Simulation summary

M-phase (P21/c) ZrO2 (-111) film with 6 layers of metal ions and vacuum on both sides, each face with 2 H2O taken up, 2 Gd-for-Zr substitution plus 1 O vacancy per 44 Å² cell, subsurface dopants in the second cation layer | r2SCAN+rVV10 (remark: not checked against measurements) | average ECN of Gd 7.0 | mean Gd bond distance 2.332 angstrom | mean QTAIM charge of Gd 2.12 e | min. Gd–Gd pair distance 3.69 angstrom | d_min(Gd–V_O) 3.47 angstrom | mean change of the bond vectors well away from the dopants 0.07 angstrom